First-principles data

- amorphous SiO2 with 4.1 OH per nm², C atom (in a molecule with no bond to the surface; bonded to 2 H, C and Si) of intact adsorbed Si(nPr)Cl3, coverage 0.69 per nm²: r2SCAN on r2SCAN+rVV10 geometries (remark: one small patch, and a learned potential made the glass; the surface is metastable, as it has a lower form) net Bader charge of the carbon atom in the ground state -0.77 e, QTAIM charge of C in the presence of the core hole, including the hole's charge -1.43 e, number of electrons gained by the adsorbate on core-hole formation from Bader analysis, which overestimates the charge transfer 0.06
- Ru(0001), with a quarter layer of O in hcp hollows (2×2), C atom (bonded to 3 H and N; one of 6 alike) of intact adsorbed SiH(NMe2)3, coverage 0.99 per nm²: r2SCAN on r2SCAN+rVV10 geometries (remark: at best metastable, as a reacted form is lower) net Bader charge of the carbon atom in the ground state 0.38 e, spread of the C 1s initial-state shifts across like atoms (highest minus lowest) 0.30 eV
- amorphous HfO2 with a surface OH density of 6.7 nm⁻², C atom (bonded to 2 H and 2 C; one of 2 alike) of intact adsorbed trimethyl(pyrrolidino)silane, adsorbate coverage of 0.84 per nm²: r2SCAN on r2SCAN+rVV10 geometries (remark: one small patch, and a learned potential made the glass) net Bader charge of the carbon atom in the ground state 0.06 e, QTAIM charge of C in the presence of the core hole, including the hole's charge -1.07 e, number of electrons gained by the adsorbate on core-hole formation from Bader analysis, which overestimates the charge transfer 0.10